Crystal; Symmetry; Functional; Remark; E_form [eV per atom]; lab value
PtZnAl4; I422; PET-OMat-S (machine-learned potential); -; -0.4; -
HfTaSi; Amm2; DFT (PBEsol); doubtful: it includes the strain energy of another functional's geometry; -0.4; -
OsNi3B4; Pm; DFT-LDA; doubtful: it includes the strain energy of another functional's geometry; -0.2; -
BiBr3 (bismuth bromide); C2/m; PBE+D3(BJ); -; -1.0; BiBr3 (P21/c): formation enthalpy -276 kJ/mol (298 K)